Simulation summary

PET-MAD-S 1.6 (machine-learned potential) gives MoGeP (P4/nmm, No. 129) a lowest zone-center optical phonon frequency (negative if imaginary) of 128.3 cm⁻¹. DFT-r2SCAN gives W3Al4 (I4/mmm, No. 139) a lowest zone-center optical phonon frequency (negative if imaginary) of 95.08 cm⁻¹.